{"formula": "Mg₂Ni₃O₁₀H₄", "sg": "P1", "case": "without spin polarization", "xc": "DFT-r2SCAN", "crystal density [g/cc]": 4.37, "cohesive energy [eV atom⁻¹]": 4.28}
{"formula": "Al₃CdLa₂", "sg": "P6₃/mmc", "xc": "DFT-r2SCAN", "crystal density [g/cc]": 5.63, "cohesive energy [eV atom⁻¹]": 3.77, "total DOS at the Fermi energy [per eV per atom]": 0.385}